crystal  functional  energy from the start [eV]
Si: the Si(001) surface with 1 As, 1 Si and 2 H added, structure ce8c2a  Ours   (PBEsol)  -0.66
HfO2: polar orthorhombic HfO2 with 1 O and 2 Ti added, and 2 Hf removed, in charge state −2, structure c98857  Ours   (PBEsol)  -0.15
SiO2: α-quartz with 1 O and 3 H added, and 1 Si removed, structure 2f2532  Ours   (PBEsol)  -0.11